DFT results

We ran r2SCAN+rVV10 on Cs2U2NpSe6 in C2/m and found that its formation energy is -1.7 eV per atom.

We ran r²SCAN on monoclinic SrPt2InSb in P2_1/m and found that its states at the Fermi level per eV per atom of its element (Sr 4d) is 0.46, its states at the Fermi level per eV per atom of its element (Pt 5d) is 0.32, its states at the Fermi level per eV per atom of its element (In 5s) is 0.050, its states at the Fermi level per eV per atom of its element (In 5p) is 0.62, its states at the Fermi level per eV per atom of its element (Sb 5s) is 0.045 and its states at the Fermi level per eV per atom of its element (Sb 5p) is 0.47.

When C16H16N2S2 in P-1 is calculated with r2SCAN+rVV10 shifted to the HSE06 gap, the refractive index at long wavelengths is 1.83, the electronic permittivity is 3.36, the refractive index at 589 nm is 1.90, the birefringence at long wavelengths is 0.323, the birefringence at 589 nm is 0.373 and the Abbe number is 17.

We ran r²SCAN on La3WO6(BO3) in P63 and found that its electrons per atom (filled shells, La 5d) is 1.1, its band centre from the valence band top (filled shells, La 5d) is -2.51 eV, its electrons per atom (filled shells, La 4f) is 0.2, its band centre from the valence band top (filled shells, La 4f) is -1.46 eV, its electrons per atom (filled shells, W 5d) is 3.0 and its band centre from the valence band top (filled shells, W 5d) is -3.95 eV.

When orthorhombic ZrTi in Pmma is calculated with r²SCAN, the electrons per atom (filled shells, Zr 4d) is 3.3, the band centre from the Fermi level (filled shells, Zr 4d) is -1.62 eV, the electrons per atom (filled shells, Ti 3d) is 2.8 and the band centre from the Fermi level (filled shells, Ti 3d) is -1.33 eV.

We ran r²SCAN on tetragonal LiGe in I4_1/amd and found that its mean Bader charge (Li) is 0.86 e and its mean Bader charge (Ge) is -0.86 e.

We ran r²SCAN on Sc3VRu4 in R-3m and found that its bulk modulus is 178 GPa.

When cubic K2NaFeCl6 in Fm-3m is calculated with r2SCAN+U+rVV10, the electron effective mass is 11.00 electron masses.

We ran r2SCAN+rVV10 on hexagonal EuAu3(CN)6·3H2O in P6_3/mcm and found that its plasma frequency is 0.91 eV, its rms Fermi velocity is 1.03 ×10⁵ m/s, its resistivity times mean free path is 119 ×10⁻¹⁶ Ω m², its lowest plasma frequency is 0.12 eV, its highest plasma frequency is 1.11 eV and its resistivity times mean free path along best axis is 81.7 ×10⁻¹⁶ Ω m².

We ran r2SCAN+U+rVV10 on monoclinic Ti3OCl7 in Cm and found that its calculated band gap is 1.6 eV.

We ran r2SCAN+rVV10 on triclinic RbSeS4 in P-1 and found that its mean Bader charge (Rb) is 0.84 e, its mean Bader charge (Se) is 0.23 e and its mean Bader charge (S) is -0.27 e.

When monoclinic C2H8CdN4O8Re2S2 in P2_1/c is calculated with r2SCAN+rVV10, the formation energy is -0.9 eV per atom.

When tetragonal La5AlSi2 in I4/mcm is calculated with r²SCAN, the resistivity times mean free path along worst axis is 40.7 ×10⁻¹⁶ Ω m² and the spin polarisation of current is 23 %.

When triclinic C32H22O2 in P-1 is calculated with r2SCAN+rVV10, the distance to the next valence band is 1.15 eV.

When monoclinic HgInIBr4 in C2/m is calculated with r2SCAN+rVV10, the mean Bader charge (Hg) is 0.60 e, the mean Bader charge (In) is 1.45 e, the mean Bader charge (I) is -0.14 e and the mean Bader charge (Br) is -0.48 e.

When PbRhPuO6 in P-31c is calculated with r2SCAN+U, the energy above hull is 211 meV/atom and the density is 8.18 g/cm³.

We ran r²SCAN on tetragonal CaIr4B4 in P4_2/n and found that its volume is 13 Å³ per atom.

When tetragonal La3ZrZn4 in P4/mmm is calculated with r²SCAN, the volume is 24 Å³ per atom.

We ran r²SCAN on monoclinic In3CrZr3S8 in P2_1/m and found that its magnetic moment is 0.0 μB per atom.

We ran r²SCAN on monoclinic Ba4Sn5Ge2 in P2/m and found that its interband ε2 (0.5 eV) is 45, its interband ε2 (0.75 eV) is 39, its interband ε2 (1 eV) is 27, its interband ε2 (1.25 eV) is 20, its interband ε2 (1.5 eV) is 19 and its interband ε2 (2 eV) is 15.

We ran r²SCAN on K3Zn2F9 in P-3m1 and found that its interband ε2 (0.5 eV) is 22, its interband ε2 (0.75 eV) is 3.1, its interband ε2 (1 eV) is 1.7, its interband ε2 (1.25 eV) is 1.8, its interband ε2 (1.5 eV) is 1.8 and its interband ε2 (2 eV) is 0.69.

We ran r2SCAN + SOC on orthorhombic Cu2MgSe2 in Pnnm and found that its valence spin splitting is 0.00 meV, its valence spin splitting coefficient α is 0.00 eV Å, its conduction spin splitting is 0.00 meV and its conduction spin splitting coefficient α is 0.00 eV Å.

We ran r²SCAN on monoclinic KCu2(SeO4)2(OH)2 in C2/m and found that its energy above hull is 61 meV/atom, its cohesive energy is 3.63 eV/atom and its density is 3.13 g/cm³.

When Ni2In-type FeNiGe is calculated with r²SCAN, the largest spin moment within a sphere is 2.79 μB and the best other order less best altermagnet is -386 meV per magnetic atom.